zinc-blende InP in F-43m, Li at an interstitial site, Δμ$_i$ = 0 for all elements, relative to the elemental phases; rev-vdW-DF2 with HSE06 band edges (remark: a lower state may be missing; not checked against measurements); formation energy with the Fermi level at midgap: -0.81 eV; thermodynamically stable charge state at E$_F$ = E$_{VBM}$ + E$_g$/2: 1 e
ZnInGaO4 in R3m, Nb on In's site, ordered model, charge +2, no free-carrier scattering, averaged over directions; PBEsol (partly with r²SCAN force constants) + T-matrix and Boltzmann transport (remark: the same calculation in r2SCAN missed its lab check on dopants that give free carriers; the defect's scattering is probably a little low; the change in the bonds probably reaches beyond the atoms calculated; the real, disordered material conducts heat much less well); defect concentration for a 10% reduction in lattice thermal conductivity at 300 K: 3.6e+19 cm⁻³; defect concentration for a 50% reduction in lattice thermal conductivity at 300 K: 9.5e+20 cm⁻³
clean (111) surface of platinum, reaction Hf(MeCp)2Me2 → Hf(MeCp)2Me* + Me* (Hf(MeCp)2Me2 = dimethylbis(methylcyclopentadienyl)hafnium), 1.07 nm² periodic slab model; r²SCAN+rVV10 (remark: this method missed its lab check on barriers; its electronic state is in doubt); apparent barrier (transition state vs. separated reactants): -2.04 eV
amorphous In-Ga-Zn oxide (In:Ga:Zn = 4:2:3), O atom (bonded to 2 In and 1 Ga; 3.23 Å from the defect) at an O vacancy holding one H (charge +1; as H on metal; the missing O was bonded to 2 In and 1 Ga; nearest metals Ga at 1.7 Å, In at 2.2 Å, In at 2.3 Å, Zn at 2.7 Å and Zn at 3.5 Å); r²SCAN (remark: such values missed their lab check; a learned potential made the glass); ¹⁷O C_Q: 5.42 MHz; EFG asymmetry parameter η: 0.29